| crystal | symmetry | system | functional | remark | defect formation enthalpy ΔHf [eV] |
|---|---|---|---|---|---|
| Ga3Ti7Hf3Sb3 | P-62m, No. 189 | Sb_i^× defect, 32-atom cell, from the pure elements | PET-OMAD-S (machine-learned potential) | - | 0.05 |
| Fe2Cu2Sr3As4 | P-3m1, No. 164 | Fe_Cu^× defect, 33-atom cell, from the pure elements | r²SCAN | doubtful: the run may have ended in a false, metastable or unconverged electronic or spin state | 1.07 |
| Zn4Mg3O7 | C2, No. 5 | v_Mg^× defect (site 2 of 2), 28-atom cell, from the pure elements | r²SCAN | - | 8.81 |
| Sn2CuAg5 | Fmm2, No. 42 | v_Ag^× defect (site 2 of 5), 32-atom cell, from the pure elements | MACE-MPA-0 (machine-learned potential) | - | 0.41 |
| Cd6S5Se | C2 | neutral S vacancy (site 1 of 3), 36-atom cell, from the pure elements | MACE-MPA-0 (machine-learned potential) | - | 2.57 |
| K2NaInSb2 | Cmce | neutral Sb vacancy (9-fold site), 24-atom cell, from the pure elements | r²SCAN | - | 2.23 |
| Mg3Y3RhPd2 | P31m | neutral B interstitial, 27-atom cell, from the pure elements | r²SCAN | - | 1.03 |
| Al2Au4ScMg | R-3m, No. 166 | Al_Au^× defect (next to 4 Al, 6 Au, 3 Mg and 1 Sc), 32-atom cell, from the pure elements | SevenNet-l3i5 (machine-learned potential) | - | 0.53 |